Calculated properties

tetragonal Co4AuSn5 (P4/mmm); MS-PBEl (remark: doubtful: it includes the strain energy of another functional's geometry); formation energy: 0.10 eV per atom
Hf4CrC2N3 (I4mm); PBEsol (remark: not the ground state); formation energy: -1.25 eV per atom
Pb4CdSeTe4 (I4/mmm); PBEsol; volume: 31.6 Å³ per atom
tetragonal PdNi2In (P4/mmm), under biaxial strain of +2% in the (001) plane; PBEsol; net magnetic moment: 0.12 μB per atom
SC16 GaAs (Pa-3), +2% strain applied along the [110] axis; HISS; theoretical smallest direct gap: 0.246 eV; energy relative to the unstrained cell: 3.709 meV/atom; uniaxial stress, positive in tension: 2.781 GPa [measured: unstrained GaAs (F-43m): band gap 1.42 eV (300 K, bulk)]
Cs6OSe2 (P-3m1), at 1.5 GPa; PBEsol; mean electron effective mass: 0.34 electron masses
monoclinic Cu4ZnHgGe2S2Se6 (Cm), under biaxial strain of -1.5% in the (001) plane; PBEsol; volume: 21.0 Å³ per atom
WMoSSe2Te (P3m1), -1% biaxial strain in the (0001) plane; r²SCAN+D3(BJ); lattice constant a: 3.288 Å; lattice constant c: 26.42 Å; density: 8.022 g/cm³; mean distance to the nearest neighbour: 2.542 Å; shortest distance from Se to its first shell of neighbours: 2.523 Å; longest distance from Se to its first shell of neighbours: 2.528 Å
triclinic C6H12AgN2O8 (P-1); r²SCAN+SOC (remark: doubtful: the average over energy may be far from the value at the Fermi level itself, and can even change the other way); density of states within about 0.4 eV of the Fermi level: 0.097 states/eV per atom
hexagonal CrCo7 (P-6m2); LDA (remark: doubtful); bulk modulus: 270 GPa
cubic C4H12Br4FeAs (F-43m), at 3 gigapascals; LDA; mean electron effective mass: 6.78 electron masses
tetragonal IrRu8 (I4/mmm); r2SCAN; volume: 13.6 Å³ per atom